Formula & Space group & Case & Method & Remark & Result \\
\hline
monoclinic HfO2(010) between W(110) electrodes & - & O atom (bonded to 3 Hf at 2.04 to 2.33 Å and 1 W at 2.06 Å; 2.1 Å into the monoclinic HfO2(010) from the electrode's outer plane) in a stack & LAK ΔSCF on r2SCAN geometries & atoms' shifts narrowly missed their lab check; one small model of the interface; the oxide's binding energies are probably too high & O 1s BE (vs. E$_{F}$, calibrated to one measured line) 530.58 eV \\
amorphous In-Ga-Zn-O (In:Ga:Zn = 3:1:2) & - & O atom (bonded to 3 In at 2.13 to 2.18 Å), defect-free, quenched sample 2 & HSE06 on r2SCAN geometries & such values missed their lab check; a learned potential made the glass & ¹⁷O NMR quadrupolar coupling parameter C_Q 6.32 MHz \\
gas-phase dissociative ionization e⁻ + CuCl(NMe3) → CuCl + NMe3⁺ + 2 e⁻ & - & - & r2SCAN-D4//ωB97X-D3(BJ) & not checked against measurements & thermodynamic threshold energy at 0 K 9.56 eV \\
the reaction MoO2Cl2* → MoOCl2* + O* on Mo(110) precovered with 5.3 Cl per nm² & - & 1.12 nm² cell & optB88-vdW//rev-vdW-DF2 & the same calculation in rev-vdW-DF2 missed its lab check on clean surfaces' barriers; the layer rearranges into a higher form than its reference, and a lower one may exist; an adsorbed state may be short-lived; it may split as it lands & activation barrier relative to the adsorbed reactant 0.25 eV \\
rutile cell of 8 TiO$_{2}$ formula units with substitution of 1 Al for Ti and 1 F for O & - & lowest arrangement found, (001) film at +2% biaxial strain, space group Cm, the ideal rutile cell's axes a ≤ b, single domain at 0 K and fixed strain & DFT (PBEsol) & the same calculation in r2SCAN+rVV10 missed its lab check; the cell is polar, so this may be a frozen ferroelectric's response; undoped rutile TiO2 comes out much too soft & secant permittivity along the film normal between ±1 MV/cm 172; induced OOP polarization at 1 MV/cm (dielectrically stiffer sense) 13.28 μC/cm2; capacitive energy density at 1 MV/cm (E ⊥ film plane, stiffer bias direction) 5.49 J/cm³ \\
MFM capacitor at V = 0 (film: Pca21 Hf$_{0.5}$Zr$_{0.5}$O$_{2}$ (001), both electrodes: TiN (111) with Ti termination) & - & 8 cation planes thick, ordered alloy, rock-salt TiN strained to fit the film, abrupt single-domain model, polarization counted from cubic fluorite, polarized from bottom to top, with one O vacancy between cation planes 7 and 8 from the bottom, on a site that is threefold in the bulk, one per 79 Å², neutral cell, planes counted from the interface that the polarization points away from & r2SCAN+rVV10 & not checked against measurements; the film became distorted at an interface & out-of-plane polar off-centering of cations relative to anions in cation plane 2 0.26 Å; out-of-plane polar off-centering of cations relative to anions in cation plane 3 0.27 Å; out-of-plane polar off-centering of cations relative to anions in cation plane 4 0.27 Å; out-of-plane polar off-centering of cations relative to anions in cation plane 5 0.27 Å; out-of-plane polar off-centering of cations relative to anions in cation plane 6 0.27 Å; out-of-plane polar off-centering of cations relative to anions in cation plane 7 0.21 Å \\
loss of one Cl atom from adsorbed AlClI to the surface, forming AlI* and Cl*, on Al-terminated CuAl$_{2}$(001) (θ phase) & - & - & RPBE//rev-vdW-DF2 & - & activation barrier relative to the adsorbed reactant 0.46 eV \\
an isolated pair of neutral Co and Pt atoms & - & lowest electronic state found, relative to the separate atoms & scalar-relativistic MP2 & not checked against measurements & two-body interaction energy at 0.35 Å separation 7507.3 eV; two-body interaction energy at 0.9 Å separation 246.2 eV \\
α-Al2O3 & R-3c & C on Al's site next to F on O's site, in its lowest form at each charge & DD-r2SCAN & not checked against measurements & relaxation volume in charge state +1 with the Fermi level at the valence band maximum -0.2 Å^3; relaxation volume of the defect with charge +1, electron chemical potential at the CBM 7.8 Å^3 \\
amorphous In-Ga-Zn-O (In:Ga:Zn = 4:2:3) & - & Zn atom (neighbours O at 1.95, 1.95, 1.98 and 1.99 Å; nearest metal Zn at 2.75 Å; 3.22 Å from the defect) at an O vacancy (charge +2; the missing O was bonded to 1 In, 2 Ga and 1 Zn; nearest metals In at 2.2 Å, Ga at 2.2 Å, Ga at 2.4 Å, Zn at 3.1 Å and Ga at 3.2 Å) & HSE06 on r2SCAN geometries & such values missed their lab check; a learned potential made the glass; the structure isn't a minimum in HSE06 & C_Q (e²qQ/h) of ⁶⁷Zn 19.6 MHz; η$_{Q}$ 0.71 \\
the reaction TiCl3* → TiCl2* + Cl* on Al-terminated γ-TiAl(110) & - & - & RPBE//rev-vdW-DF2 & this method puts whole depositions too far uphill; may include the slab's own magnetism & reaction energy at infinite separation of the adsorbed species 0.25 eV \\
m-ZrO$_{2}$ & - & zirconium-site zinc (Zn$_{\mathrm{Zr}}$), charge -2 & DFT (r2SCAN) & such values missed their lab check & initial-state O 1s BE shift vs. pristine bulk (one atom, 3.6 Å from defect center) -0.28 eV \\